Computed values

1. BaV2PdO8 (space group P-3), +2% biaxial strain in the (11-20) plane: GGA-PBEsol lowest optical-branch frequency at the BZ center (negative for an imaginary mode) 57.32 cm-1, direction-averaged optical dielectric constant 5.622, zero-frequency electronic refractive index (directional average) 2.371
2. Ir2InAl (space group P4/mmm): GGA-PBEsol lowest optical-branch frequency at the BZ center (negative for an imaginary mode) 82.26 cm-1
3. Ca2MoO5 (space group No. 5), at 6 GPa: GGA-PBEsol lowest optical-branch frequency at the BZ center (negative for an imaginary mode) 155.1 cm-1
4. PbGeTeO6 (space group P312): r²SCAN lowest optical-branch frequency at the BZ center (negative for an imaginary mode) 77.63 cm-1, direction-averaged optical dielectric constant 4.066, zero-frequency electronic refractive index (directional average) 2.016, Δn (ne − no) -0.017
5. BaCaGeBi (space group No. 47): GGA-PBEsol lowest optical-branch frequency at the BZ center (negative for an imaginary mode) 28.90 cm-1
6. SeOF2 (space group No. 11), at 4 GPa: vdW-DF3-opt1 lowest optical-branch frequency at the BZ center (negative for an imaginary mode) 90.32 cm-1
7. BaYZn4 (space group No. 71), on the lattice of CaYZn4: HSE lowest optical-branch frequency at the BZ center (negative for an imaginary mode) -48.32 cm-1
8. CdB2O4 (space group No. 66), -0.8% uniaxial strain along [100]: r²SCAN lowest optical-branch frequency at the BZ center (negative for an imaginary mode) 47.44 cm-1, direction-averaged optical dielectric constant 3.253, zero-frequency electronic refractive index (directional average) 1.804
9. Mg3BeP2O (space group P4/mmm): MACE-MPA-0 (machine-learned potential) lowest optical-branch frequency at the BZ center (negative for an imaginary mode) -255.1 cm-1
10. AgCu3O2 (space group No. 3), on the lattice of InCu3O2: MACE-MPA-0+D3(BJ) (machine-learned potential) (remark: doubtful: it relaxed to a cell whose proportions differ from the given one's by over 8%) lowest optical-branch frequency at the BZ center (negative for an imaginary mode) 34.72 cm-1
11. Sn2Cd3S2Te3 (space group No. 12), on the lattice of Sn2Ge3S2Te3: PET-MAD-S 1.6 (machine-learned potential) lowest optical-branch frequency at the BZ center (negative for an imaginary mode) -53.13 cm-1
12. Ni5GeSn (space group No. 123): GGA-PBEsol lowest optical-branch frequency at the BZ center (negative for an imaginary mode) 114.5 cm-1, phonon-induced electrical resistivity parallel to the basal plane at 300 K 23.39 micro-ohm cm, c-axis ρe-ph at 300 K 20.05 micro-ohm cm, e-ph coupling constant 0.156, electron mean free path at 300 K 9.481 nm
13. CsBaP (space group P4/nmm): GGA-PBEsol lowest optical-branch frequency at the BZ center (negative for an imaginary mode) 35.51 cm-1
14. BeZn3Te4 (space group No. 215), -3% biaxial strain in the (001) plane: BLYP+D3(BJ)-ATM lowest optical-branch frequency at the BZ center (negative for an imaginary mode) 49.84 cm-1, direction-averaged optical dielectric constant 8.398, zero-frequency electronic refractive index (directional average) 2.898, Δn (ne − no) 0.071
15. CsRb2NbSe3Te (space group No. 8), +2% uniaxial strain along [010]: PET-OMat-S (machine-learned potential) lowest optical-branch frequency at the BZ center (negative for an imaginary mode) 28.68 cm-1
16. Ir2PdZn4 (space group No. 139): HSE lowest optical-branch frequency at the BZ center (negative for an imaginary mode) 54.57 cm-1